{"compound": "ScHfCo2Al4", "space_group": "No. 38", "method": "r2SCAN", "interband imaginary permittivity ε″ at 0.5 eV": 50, "interband imaginary permittivity ε″ at 0.75 eV": 34, "interband imaginary permittivity ε″ at 1 eV": 26, "interband imaginary permittivity ε″ at 1.25 eV": 27, "interband imaginary permittivity ε″ at 1.5 eV": 25, "interband imaginary permittivity ε″ at 2 eV": 20}